Relaxed structures from a DFT study of interstitial Mn at the Frank partial of interstitial type in Si (Fd-3m)

They can include metastable forms and reference structures, such as a clean host or a free molecule. Learned potentials proposed many of the starting structures, and made any amorphous part.

The defect in the dipole's cell (MnSi624, charge +2, net moment 3.5 μB), relaxed in r2SCAN:
625
Lattice="20.0514 -20.3168 -0.0005 20.2121 20.3168 -0.0013 0 0 15.3992" pbc="T T T"
Si 25.356 -12.398 0.021
Si 18.646 -9.757 0.017
Si 14.118 -9.158 0.001
Si 20.895 -9.012 0.038
Si 14.134 -6.767 0.04
Si 25.54 6.846 0.004
Si 18.798 9.02 0.037
Si 21.045 9.773 0.013
Si 14.336 12.393 0.02
Si 25.369 -10.056 0.057
Si 27.656 -9.535 0.1
Si 27.653 -7.155 0.112
Si 20.918 -6.662 0.077
Si 29.923 -6.591 0.121
Si 23.198 -5.98 0.098
Si 16.368 -5.897 0.065
Si 23.236 -3.603 0.135
Si 16.381 -3.517 0.117
Si 11.8 -2.809 0.118
Si 18.659 -2.739 0.126
Si 21.037 2.751 0.125
Si 27.894 2.883 0.11
Si 23.317 3.532 0.097
Si 16.453 3.603 0.138
Si 23.327 5.92 0.062
Si 16.495 5.978 0.098
Si 9.775 6.556 0.131
Si 18.773 6.669 0.076
Si 12.042 7.134 0.118
Si 12.038 9.516 0.101
Si 14.323 10.049 0.058
Si 29.946 -4.204 0.155
Si 25.526 -2.913 0.16
Si 18.711 -0.368 0.194
Si 20.989 0.38 0.189
Si 14.167 2.892 0.167
Si 9.758 4.159 0.177
Si 25.504 -0.489 0.255
Si 14.177 0.473 0.278
Si 11.915 -0.295 0.424
Si 27.774 0.291 0.412
Si 8.299 -1.336 1.47
Si 31.357 1.357 1.501
Si 6.011 -1.133 1.594
Si 33.652 1.145 1.611
Si 35.835 -1.948 1.74
Si 33.722 -1.118 1.661
Si 5.953 1.129 1.658
Si 3.843 1.959 1.738
Si 37.804 1.98 1.734
Si 22.084 18.352 1.73
Si 19.935 19.16 1.748
Si 19.74 -19.145 1.752
Si 17.557 -15.995 1.834
Si 6.383 -4.76 1.838
Si 8.502 -3.631 1.838
Si 31.205 3.67 1.821
Si 33.321 4.796 1.83
Si 22.127 16.012 1.833
Si 24.115 -16.058 1.871
Si 19.752 -15.203 1.854
Si 26.44 -13.253 1.946
Si 13.086 -13.194 1.862
Si 19.749 -12.873 1.897
Si 15.268 -12.224 1.884
Si 21.984 -12.148 1.919
Si 15.274 -9.867 1.923
Si 10.814 -9.552 1.886
Si 17.502 -9.015 1.945
Si 10.857 -7.177 1.884
Si 33.33 -4.74 1.897
Si 35.625 -4.25 1.868
Si 6.362 4.739 1.901
Si 26.696 6.195 1.941
Si 28.855 7.266 1.875
Si 22.193 9.037 1.941
Si 28.887 9.635 1.882
Si 24.417 9.904 1.918
Si 17.705 12.152 1.918
Si 24.427 12.26 1.883
Si 19.939 12.884 1.894
Si 13.253 13.25 1.944
Si 26.611 13.232 1.862
Si 19.933 15.215 1.852
Si 28.739 -10.448 2.03
Si 22.003 -9.814 1.96
Si 24.28 -9.196 1.984
Si 31.002 -7.508 2.039
Si 24.298 -6.835 2.019
Si 17.517 -6.653 1.987
Si 26.582 -6.232 2.041
Si 12.98 -6.023 1.969
Si 19.78 -5.883 2.006
Si 12.968 -3.589 2.034
Si 19.809 -3.517 2.048
Si 15.229 -2.734 2.049
Si 24.483 2.784 2.044
Si 19.884 3.532 2.046
Si 26.696 3.804 1.965
Si 19.915 5.895 2.004
Si 13.109 6.202 2.047
Si 22.175 6.675 1.982
Si 15.389 6.823 2.02
Si 8.695 7.49 2.041
Si 15.41 9.186 1.985
Si 17.685 9.817 1.959
Si 10.957 10.431 2.03
Si 26.621 -3.831 2.068
Si 28.914 -3.237 2.108
Si 22.103 -2.797 2.068
Si 22.112 -0.413 2.135
Si 17.572 0.423 2.124
Si 17.597 2.798 2.066
Si 10.792 3.153 2.136
Si 13.072 3.797 2.082
Si 15.305 -0.34 2.176
Si 24.404 0.328 2.175
Si 28.836 -0.839 2.447
Si 10.879 0.717 2.424
Mn 26.962 1.303 2.646
Si 8.826 -0.069 3.333
Si 30.835 0.068 3.36
Si 5.033 -1.921 3.541
Si 32.521 -1.593 3.581
Si 2.877 -1.155 3.645
Si 36.795 1.17 3.649
Si 7.154 1.596 3.576
Si 34.638 1.939 3.553
Si 20.755 -18.34 3.679
Si 36.838 -1.144 3.661
Si 2.842 1.158 3.663
Si 18.925 18.352 3.677
Si 20.827 -15.999 3.774
Si 23.046 -15.262 3.798
Si 16.464 -15.228 3.765
Si 16.426 -12.907 3.807
Si 23.074 -12.949 3.842
Si 18.638 -12.103 3.825
Si 11.964 -10.201 3.814
Si 9.708 -6.531 3.801
Si 5.179 -4.211 3.754
Si 9.727 -4.142 3.787
Si 32.251 -3.884 3.82
Si 7.443 3.882 3.822
Si 34.507 4.231 3.751
Si 30.022 4.281 3.756
Si 30.014 6.642 3.796
Si 32.146 7.761 3.79
Si 27.739 10.268 3.815
Si 21.05 12.114 3.823
Si 27.784 12.631 3.793
Si 23.26 12.928 3.805
Si 16.615 12.954 3.84
Si 23.222 15.249 3.763
Si 16.641 15.269 3.796
Si 18.858 16.01 3.772
Si 25.356 -12.397 3.872
Si 25.369 -10.055 3.909
Si 18.64 -9.765 3.867
Si 14.124 -9.15 3.851
Si 20.887 -9.024 3.889
Si 14.137 -6.761 3.891
Si 20.905 -6.678 3.929
Si 23.181 -6.009 3.95
Si 16.371 -5.894 3.916
Si 27.936 3.121 3.914
Si 23.326 5.923 3.91
Si 16.495 5.978 3.948
Si 18.774 6.669 3.926
Si 25.549 6.823 3.901
Si 18.798 9.02 3.886
Si 25.573 9.211 3.851
Si 21.045 9.773 3.864
Si 14.323 10.049 3.908
Si 14.336 12.393 3.87
Si 27.656 -9.532 3.952
Si 27.652 -7.151 3.969
Si 29.921 -6.582 3.982
Si 29.943 -4.189 4.029
Si 23.213 -3.643 3.989
Si 16.382 -3.516 3.967
Si 25.494 -2.983 4.004
Si 11.8 -2.809 3.969
Si 18.661 -2.738 3.978
Si 18.709 -0.367 4.041
Si 21.038 2.753 3.974
Si 14.167 2.893 4.016
Si 23.316 3.539 3.968
Si 16.453 3.603 3.988
Si 9.758 4.159 4.027
Si 9.775 6.556 3.981
Si 12.042 7.134 3.969
Si 12.038 9.515 3.952
Si 20.984 0.383 4.052
Si 14.176 0.473 4.128
Si 25.474 -0.595 4.154
Si 11.915 -0.295 4.275
Si 27.783 -0.079 4.382
Si 8.298 -1.336 5.32
Si 31.358 1.359 5.33
Si 6.01 -1.132 5.444
Si 33.729 -1.115 5.504
Si 5.952 1.13 5.508
Si 33.651 1.149 5.454
Si 19.741 -19.145 5.6
Si 35.84 -1.947 5.587
Si 3.842 1.959 5.587
Si 37.805 1.981 5.581
Si 22.084 18.352 5.58
Si 19.935 19.16 5.597
Si 24.115 -16.058 5.721
Si 17.557 -15.995 5.684
Si 19.752 -15.203 5.704
Si 13.081 -13.198 5.715
Si 19.749 -12.873 5.747
Si 15.264 -12.227 5.736
Si 10.811 -9.56 5.74
Si 10.856 -7.183 5.737
Si 6.382 -4.759 5.688
Si 33.33 -4.74 5.749
Si 35.624 -4.249 5.718
Si 8.502 -3.631 5.688
Si 31.18 3.665 5.675
Si 33.304 4.79 5.683
Si 28.843 7.24 5.737
Si 28.886 9.615 5.741
Si 24.427 12.261 5.735
Si 19.938 12.884 5.744
Si 26.611 13.233 5.714
Si 19.933 15.215 5.701
Si 22.127 16.012 5.683
Si 26.44 -13.252 5.796
Si 21.984 -12.148 5.77
Si 15.272 -9.869 5.775
Si 22.003 -9.814 5.811
Si 24.28 -9.195 5.837
Si 17.499 -9.017 5.796
Si 17.515 -6.656 5.838
Si 12.979 -6.026 5.82
Si 6.361 4.739 5.751
Si 26.717 6.088 5.826
Si 22.176 6.673 5.835
Si 22.193 9.036 5.792
Si 15.41 9.186 5.835
Si 17.685 9.816 5.809
Si 24.416 9.906 5.775
Si 17.705 12.152 5.767
Si 13.253 13.25 5.795
Si 28.739 -10.447 5.881
Si 31.003 -7.508 5.893
Si 24.299 -6.834 5.873
Si 26.582 -6.226 5.899
Si 19.777 -5.885 5.858
Si 26.614 -3.824 5.936
Si 12.967 -3.591 5.884
Si 19.809 -3.521 5.9
Si 22.098 -2.796 5.917
Si 15.228 -2.735 5.899
Si 17.598 2.798 5.915
Si 24.488 2.751 5.882
Si 19.886 3.532 5.897
Si 26.733 3.659 5.877
Si 13.072 3.797 5.932
Si 19.915 5.895 5.854
Si 13.109 6.203 5.897
Si 15.389 6.823 5.87
Si 8.695 7.49 5.892
Si 10.957 10.431 5.881
Si 28.904 -3.223 6.009
Si 22.127 -0.416 5.976
Si 15.305 -0.34 6.025
Si 24.394 0.349 6.026
Si 17.572 0.422 5.974
Si 10.792 3.153 5.986
Si 10.878 0.717 6.274
Si 28.851 -0.823 6.39
Si 8.825 -0.068 7.183
Si 30.883 0.08 7.205
Si 5.032 -1.921 7.391
Si 32.546 -1.593 7.432
Si 7.153 1.597 7.426
Si 34.642 1.94 7.395
Si 20.754 -18.34 7.529
Si 2.876 -1.154 7.495
Si 36.837 -1.143 7.511
Si 2.841 1.159 7.513
Si 36.797 1.171 7.496
Si 18.925 18.353 7.527
Si 20.827 -15.999 7.624
Si 23.045 -15.262 7.649
Si 16.463 -15.227 7.614
Si 5.179 -4.21 7.604
Si 9.727 -4.143 7.637
Si 29.967 4.18 7.629
Si 34.505 4.232 7.599
Si 29.99 6.572 7.648
Si 32.124 7.729 7.643
Si 27.783 12.629 7.644
Si 23.222 15.249 7.614
Si 16.641 15.269 7.645
Si 18.858 16.011 7.622
Si 16.428 -12.905 7.657
Si 23.074 -12.949 7.692
Si 25.356 -12.397 7.722
Si 18.641 -12.099 7.676
Si 11.955 -10.223 7.665
Si 18.646 -9.758 7.718
Si 14.116 -9.16 7.702
Si 20.894 -9.012 7.739
Si 14.133 -6.769 7.741
Si 9.707 -6.532 7.652
Si 32.249 -3.881 7.67
Si 7.443 3.882 7.672
Si 25.556 6.814 7.743
Si 18.798 9.019 7.736
Si 25.576 9.203 7.702
Si 21.045 9.772 7.714
Si 27.738 10.266 7.666
Si 21.049 12.113 7.673
Si 14.336 12.393 7.721
Si 23.259 12.929 7.656
Si 16.615 12.954 7.689
Si 25.369 -10.055 7.76
Si 27.656 -9.532 7.803
Si 27.653 -7.151 7.821
Si 20.918 -6.662 7.779
Si 29.924 -6.588 7.84
Si 23.197 -5.978 7.8
Si 16.367 -5.898 7.767
Si 23.239 -3.602 7.84
Si 16.38 -3.518 7.817
Si 11.8 -2.81 7.819
Si 18.658 -2.74 7.828
Si 21.042 2.749 7.821
Si 27.905 2.833 7.8
Si 23.323 3.53 7.804
Si 16.453 3.603 7.837
Si 23.331 5.915 7.759
Si 16.496 5.978 7.798
Si 9.775 6.556 7.832
Si 18.774 6.669 7.776
Si 12.042 7.134 7.819
Si 12.038 9.516 7.803
Si 14.323 10.049 7.758
Si 29.943 -4.199 7.896
Si 25.525 -2.897 7.865
Si 18.71 -0.368 7.89
Si 20.986 0.376 7.891
Si 14.167 2.892 7.866
Si 9.758 4.159 7.877
Si 25.52 -0.474 7.979
Si 14.176 0.473 7.978
Si 11.915 -0.295 8.124
Si 27.774 0.303 8.148
Si 8.298 -1.336 9.169
Si 31.389 1.357 9.19
Si 6.01 -1.132 9.294
Si 33.676 1.148 9.306
Si 35.848 -1.95 9.441
Si 33.741 -1.115 9.361
Si 5.952 1.13 9.358
Si 3.841 1.959 9.438
Si 37.804 1.982 9.431
Si 22.082 18.355 9.429
Si 19.933 19.162 9.448
Si 19.739 -19.144 9.45
Si 17.556 -15.993 9.533
Si 6.382 -4.759 9.538
Si 8.502 -3.631 9.538
Si 31.189 3.658 9.53
Si 33.307 4.788 9.534
Si 22.125 16.015 9.531
Si 24.115 -16.058 9.57
Si 19.752 -15.202 9.553
Si 26.44 -13.253 9.647
Si 13.081 -13.202 9.564
Si 19.751 -12.871 9.596
Si 15.263 -12.228 9.585
Si 21.986 -12.145 9.619
Si 15.272 -9.871 9.624
Si 10.808 -9.567 9.588
Si 17.5 -9.017 9.645
Si 10.855 -7.188 9.585
Si 33.331 -4.738 9.598
Si 35.626 -4.251 9.568
Si 6.362 4.739 9.601
Si 28.838 7.223 9.581
Si 22.194 9.033 9.641
Si 28.885 9.603 9.586
Si 24.417 9.902 9.622
Si 17.705 12.152 9.617
Si 24.427 12.258 9.584
Si 19.938 12.883 9.593
Si 26.61 13.233 9.563
Si 13.254 13.252 9.646
Si 19.933 15.215 9.551
Si 28.74 -10.447 9.731
Si 22.007 -9.81 9.661
Si 24.283 -9.187 9.686
Si 31.004 -7.509 9.748
Si 24.305 -6.824 9.721
Si 17.517 -6.656 9.687
Si 26.586 -6.21 9.745
Si 12.977 -6.028 9.669
Si 19.779 -5.883 9.706
Si 12.967 -3.593 9.734
Si 19.81 -3.52 9.748
Si 15.227 -2.736 9.749
Si 24.472 2.748 9.739
Si 19.886 3.529 9.742
Si 26.728 3.614 9.716
Si 19.916 5.893 9.703
Si 26.719 6.057 9.661
Si 13.109 6.201 9.746
Si 22.177 6.67 9.681
Si 15.389 6.823 9.72
Si 8.695 7.49 9.742
Si 15.41 9.186 9.684
Si 17.685 9.816 9.658
Si 10.958 10.43 9.734
Si 26.622 -3.802 9.78
Si 28.899 -3.159 9.838
Si 22.098 -2.791 9.766
Si 22.124 -0.414 9.823
Si 17.571 0.421 9.822
Si 17.598 2.797 9.764
Si 10.793 3.153 9.836
Si 13.073 3.796 9.782
Si 15.305 -0.341 9.875
Si 24.389 0.352 9.871
Si 28.816 -0.716 10.143
Si 10.879 0.717 10.123
Si 8.826 -0.068 11.032
Si 30.864 0.078 11.049
Si 5.031 -1.919 11.241
Si 32.537 -1.588 11.278
Si 2.874 -1.154 11.345
Si 36.803 1.171 11.349
Si 7.153 1.596 11.276
Si 34.649 1.941 11.253
Si 20.751 -18.34 11.38
Si 36.841 -1.143 11.365
Si 2.839 1.159 11.364
Si 18.927 18.352 11.379
Si 20.828 -15.998 11.473
Si 23.046 -15.261 11.497
Si 16.464 -15.226 11.464
Si 16.429 -12.904 11.506
Si 23.076 -12.947 11.541
Si 18.642 -12.098 11.525
Si 11.955 -10.225 11.513
Si 9.707 -6.534 11.499
Si 5.177 -4.208 11.452
Si 9.727 -4.144 11.485
Si 32.251 -3.876 11.519
Si 7.443 3.881 11.522
Si 29.965 4.177 11.477
Si 34.508 4.233 11.45
Si 29.987 6.569 11.495
Si 32.122 7.727 11.491
Si 25.578 9.192 11.546
Si 27.738 10.26 11.51
Si 21.049 12.112 11.522
Si 27.783 12.625 11.491
Si 23.256 12.934 11.5
Si 16.616 12.953 11.54
Si 16.643 15.268 11.495
Si 23.22 15.253 11.461
Si 18.859 16.01 11.472
Si 25.357 -12.395 11.571
Si 25.371 -10.051 11.608
Si 18.647 -9.757 11.566
Si 14.116 -9.161 11.551
Si 20.895 -9.011 11.588
Si 14.133 -6.769 11.59
Si 20.919 -6.66 11.627
Si 23.199 -5.975 11.648
Si 16.368 -5.898 11.615
Si 23.329 5.916 11.61
Si 16.496 5.977 11.648
Si 18.774 6.668 11.624
Si 25.56 6.797 11.581
Si 18.797 9.019 11.585
Si 21.044 9.771 11.562
Si 14.323 10.049 11.608
Si 14.337 12.393 11.57
Si 27.658 -9.527 11.651
Si 27.654 -7.144 11.666
Si 29.92 -6.565 11.681
Si 29.938 -4.164 11.725
Si 23.241 -3.599 11.686
Si 16.381 -3.519 11.666
Si 25.527 -2.892 11.711
Si 11.8 -2.811 11.668
Si 18.659 -2.739 11.676
Si 18.709 -0.368 11.739
Si 20.983 0.377 11.738
Si 21.036 2.749 11.672
Si 27.897 2.836 11.656
Si 14.168 2.892 11.716
Si 23.312 3.535 11.653
Si 16.455 3.602 11.687
Si 9.758 4.158 11.727
Si 9.776 6.554 11.681
Si 12.043 7.131 11.668
Si 12.04 9.511 11.652
Si 25.518 -0.47 11.823
Si 14.178 0.472 11.828
Si 11.916 -0.296 11.974
Si 27.77 0.314 11.979
Si 8.298 -1.336 13.018
Si 31.382 1.359 13.033
Si 6.01 -1.132 13.143
Si 33.731 -1.115 13.21
Si 5.952 1.13 13.208
Si 33.67 1.148 13.156
Si 19.739 -19.145 13.303
Si 35.841 -1.949 13.289
Si 3.841 1.959 13.287
Si 37.803 1.981 13.286
Si 22.083 18.353 13.281
Si 19.935 19.161 13.3
Si 24.115 -16.058 13.42
Si 17.56 -15.994 13.382
Si 19.755 -15.202 13.402
Si 13.082 -13.199 13.412
Si 19.751 -12.871 13.445
Si 15.265 -12.227 13.434
Si 10.809 -9.565 13.436
Si 10.856 -7.186 13.434
Si 6.382 -4.758 13.385
Si 33.332 -4.738 13.445
Si 35.627 -4.251 13.416
Si 8.501 -3.63 13.386
Si 31.188 3.66 13.377
Si 6.361 4.738 13.45
Si 33.308 4.791 13.384
Si 28.839 7.228 13.428
Si 28.886 9.607 13.434
Si 24.424 12.266 13.425
Si 19.938 12.883 13.443
Si 26.609 13.235 13.408
Si 19.934 15.215 13.401
Si 22.127 16.013 13.382
Si 26.44 -13.253 13.495
Si 21.986 -12.145 13.468
Si 15.272 -9.87 13.472
Si 22.007 -9.81 13.51
Si 24.284 -9.187 13.535
Si 17.5 -9.017 13.494
Si 17.517 -6.655 13.536
Si 12.978 -6.027 13.518
Si 26.718 6.068 13.512
Si 22.175 6.67 13.53
Si 22.192 9.035 13.491
Si 15.411 9.186 13.534
Si 17.685 9.816 13.508
Si 24.411 9.913 13.456
Si 17.705 12.151 13.467
Si 13.254 13.251 13.494
Si 28.739 -10.448 13.578
Si 31.004 -7.511 13.583
Si 24.305 -6.824 13.569
Si 26.586 -6.213 13.594
Si 19.779 -5.884 13.555
Si 26.621 -3.804 13.623
Si 12.967 -3.592 13.583
Si 19.809 -3.521 13.597
Si 22.097 -2.793 13.613
Si 15.228 -2.735 13.598
Si 24.468 2.749 13.582
Si 17.597 2.797 13.616
Si 19.885 3.531 13.593
Si 26.717 3.624 13.563
Si 13.073 3.796 13.632
Si 19.914 5.894 13.553
Si 13.109 6.201 13.597
Si 15.389 6.823 13.569
Si 8.695 7.489 13.59
Si 10.958 10.428 13.576
Si 28.9 -3.167 13.687
Si 22.119 -0.417 13.67
Si 15.306 -0.341 13.726
Si 17.574 0.422 13.673
Si 24.38 0.353 13.709
Si 10.793 3.153 13.685
Si 28.836 -0.712 13.966
Si 10.879 0.717 13.973
Si 8.826 -0.069 14.882
Si 30.866 0.091 14.903
Si 5.033 -1.922 15.091
Si 32.527 -1.59 15.129
Si 7.154 1.596 15.126
Si 34.636 1.94 15.108
Si 20.754 -18.341 15.23
Si 2.877 -1.155 15.195
Si 36.835 -1.144 15.214
Si 2.841 1.158 15.214
Si 36.794 1.17 15.202
Si 18.923 18.353 15.229
Si 20.827 -15.999 15.323
Si 23.045 -15.262 15.347
Si 16.469 -15.226 15.312
Si 9.708 -6.529 15.347
Si 5.179 -4.211 15.303
Si 9.727 -4.14 15.334
Si 29.978 4.196 15.327
Si 34.514 4.234 15.297
Si 29.993 6.587 15.344
Si 32.129 7.736 15.34
Si 27.783 12.635 15.337
Si 23.222 15.248 15.312
Si 16.642 15.268 15.345
Si 18.858 16.01 15.322
Si 16.43 -12.903 15.355
Si 23.074 -12.949 15.391
Si 18.643 -12.098 15.374
Si 11.957 -10.218 15.362
Si 32.253 -3.881 15.366
Si 7.443 3.882 15.371
Si 25.569 9.227 15.382
Si 27.738 10.274 15.354
Si 21.05 12.114 15.372
Si 23.26 12.928 15.352
Si 16.615 12.954 15.389
